Simulation summary

VO2 (Imma); DFT-PBE; formation energy from the elements -2.39 eV/atom [measured: VO2 (P21/c): formation enthalpy -714.1 kJ/mol (298 K)]
TaSiC2 (P3m1); PET-OMat-S (machine-learned potential); formation energy from the elements 0.00 eV/atom
HfCo6Ge4Si2 (P-6m2); vdW-DF-cx; formation energy from the elements -0.43 eV/atom
Zr6CAs5 (C2/m); SevenNet-l3i5 (machine-learned potential); formation energy from the elements -1.07 eV/atom
CrMoO6 (Cmmm); DFT-r2SCAN; formation energy from the elements -1.60 eV/atom
In3GaSb4 (P-43m); DFT-PBEsol (remark: doubtful: it includes the strain energy of another functional's geometry); formation energy from the elements -0.06 eV/atom
PNbSe4 (Cmmm); DFT-PBEsol; formation energy from the elements -0.18 eV/atom
Zr3S2Se4 (C2/m); r²SCAN+D3(BJ)-ATM; formation energy from the elements -1.68 eV/atom
SnGeSb2Te5 (R3m); rev-vdW-DF2; formation energy from the elements -0.14 eV/atom
ScGa2AlO6 (R3); LAK (remark: doubtful: it includes the strain energy of another functional's geometry); formation energy from the elements -2.85 eV/atom
CaF2-type PtGa2; rSCAN; formation energy from the elements -0.64 eV/atom
In3AlGaP5 (Cm); DFT-PBEsol; formation energy from the elements -0.31 eV/atom
NbTiSi2 (Cmmm); BLYP; formation energy from the elements -0.21 eV/atom
ZrTi3N4 (Pm-3m); MACE-MPA-0 (machine-learned potential); formation energy from the elements -1.69 eV/atom
δ-TaN; WC (remark: doubtful: it includes the strain energy of another functional's geometry); formation energy from the elements -1.04 eV/atom [measured: TaN (hexagonal): formation enthalpy -251 kJ/mol (298 K)]
NiAg7 (Cmmm); LAK (remark: doubtful: it includes the strain energy of another functional's geometry); formation energy from the elements 0.16 eV/atom
InAlO3 (R32); SevenNet-l3i5 (machine-learned potential); formation energy from the elements -2.20 eV/atom
Hf3ZrN4 (I4/mmm); DFT-PBEsol (remark: doubtful: it includes the strain energy of another functional's geometry); formation energy from the elements -1.97 eV/atom
La3TiBi2O9 (Cmmm); DFT-PBEsol; formation energy from the elements -2.27 eV/atom
NaLiTe (P4/nmm); DFT (LDA); formation energy from the elements -1.05 eV/atom
Ga2B2N3As (Pmm2); DFT (LDA); formation energy from the elements -0.13 eV/atom
GeBiSbTe4 (C2/m); PET-OMat-S (machine-learned potential); formation energy from the elements 0.00 eV/atom
MoAl2B2 (Imm2); DFT (LDA) (remark: doubtful: it includes the strain energy of another functional's geometry); formation energy from the elements 0.01 eV/atom
InFeNAs (P3m1); DFT-r2SCAN; formation energy from the elements 0.22 eV/atom